Task: estimate the r²SCAN+SOC result for SrCa8Mg4 (I4/mmm) (remark: doubtful: it includes the strain energy of another functional's geometry).
Answer: formation energy -0.01 eV/atom

Task: estimate the optPBE-vdW result for Ta2V2Cr7WMo4 (I-42m) (remark: doubtful: it includes the strain energy of another functional's geometry).
Answer: formation energy 0.03 eV/atom

Q: What does HSE06 give for S3 Sb4 Sc4 Se1 (I4mm, tetragonal) (remark: doubtful: it includes the strain energy of another functional's geometry)?
A: The formation energy is -1.21 eV/atom.

Task: estimate the PET-OMat-S (machine-learned potential) result for Au6 Cu5 Ni1 (Immm, orthorhombic).
Answer: formation energy -0.04 eV/atom

Task: estimate the AM05 result for Ba1 Na2 Se4 Si1 (I-42m, tetragonal) (remark: doubtful: it includes the strain energy of another functional's geometry).
Answer: formation energy -1.24 eV/atom

Task: estimate the MACE-MPA-0 (machine-learned potential) result for Co1 Cr5 (Cmmm, orthorhombic).
Answer: formation energy 0.09 eV/atom

Task: estimate the OFR2 result for Au3 In5 Sb1 (Imm2, orthorhombic) (remark: doubtful: it includes the strain energy of another functional's geometry).
Answer: formation energy -0.23 eV/atom

Q: What does LDA give for Au2 Se4 Sn1 Sr1 (I222, orthorhombic) (remark: doubtful: it includes the strain energy of another functional's geometry)?
A: The formation energy is -0.60 eV/atom.

Task: estimate the PBEsol result for BaPd2Sn2 (P4/nmm).
Answer: formation energy -0.75 eV/atom

Task: estimate the vdW-DF-cx result for Ag1 Pd1 Sc1 (Cmcm, orthorhombic).
Answer: formation energy -0.64 eV/atom

Task: estimate the PBEsol result for Hg8 S3 Se6 Te3 Zn4 (Cm, monoclinic).
Answer: formation energy -0.29 eV/atom

Q: What does HSE06 give for N7 Nb1 Ti2 Zr4 (R-3m, rhombohedral)?
A: The formation energy is -1.69 eV/atom.

Q: What does WC give for Ca3Au4Ge2 (C2/m) (remark: doubtful: it includes the strain energy of another functional's geometry)?
A: The formation energy is -0.73 eV/atom.

Q: What does BEEF-vdW give for Co8 Ge4 Li3 Zn1 (I4/mmm, tetragonal) (remark: doubtful: it includes the strain energy of another functional's geometry)?
A: The formation energy is -0.03 eV/atom.

Q: What does PET-OMAD-S (machine-learned potential) give for Bi1 S1 Te1 (C2/m, monoclinic)?
A: The formation energy is -0.24 eV/atom.

Task: estimate the SevenNet-0 (machine-learned potential) result for Ca4S3OCl4 (C2) (remark: doubtful: it includes the strain energy of another functional's geometry).
Answer: formation energy -1.96 eV/atom